crystal & symmetry & case & theory & remark & result \\
\hline
ilmenite-type ZnTiO$_3$ & - & - & AFQMC on cohesion (against r2SCAN) & - & correction by AFQMC to the cohesive energy -0.10 eV per atom \\
(4 0 $\bar{1}$) Li$_2$Nd$_3$In$_4$ surface & C2/m, No. 12 & - & r²SCAN & - & work function 3.5 eV \\
Fe$_3$Co$_4$In & P4/mmm, No. 123 & - & r2SCAN+DMFT at 600 K with a fixed double counting & - & magnetic ions' share of the states at the poorer edge of the gap by DMFT, taken as 0 if there is no gap or a wide band sets it 0.00 %; mean lasting moment of the Fe atoms by DMFT 2.50 μB \\
Zr2IrAl3 & R-3m & double counting: fixed, bands: r2scan, kelvin: 600 & r2SCAN+DMFT at 600 K with a fixed double counting & - & magnetic ions' share of the states at the poorer edge of the gap by DMFT, taken as 0 if there is no gap or a wide band sets it 0.00 % \\
HfZr$_5$N$_6$ & P6$_3$/mcm, No. 193 & - & r²SCAN & - & volume 12 Å³/atom \\
(10$\bar{1}$1) ScAuGe surface & P6$_3$mc, No. 186 & - & LDA & - & surface energy 1.6 J/m2 \\
MnNi7 & P4/mmm & - & r²SCAN & - & volume 11 Å³/atom \\
(1 0 1) orthorhombic Ni$_2$Ge surface & - & no spin & r²SCAN & - & work function 4.8 eV \\
Sc$_2$GeTe & R$\bar{3}$m, No. 166 & - & r2SCAN+rVV10 & - & bulk modulus 74 GPa \\
MgNi2O4 & I41/amd & - & r2SCAN+U & - & net moment 0.3 μB/atom \\
TiTaC$_2$ & R$\bar{3}$m, No. 166 & - & the RPA on formation and cohesion (on r2SCAN's orbitals) & from hcp Ti & formation energy by the RPA -0.88 eV per atom \\
YV$_6$Sn$_6$ & P6/mmm, No. 191 & - & r2SCAN+rVV10 & - & net moment 0.0 μB/atom \\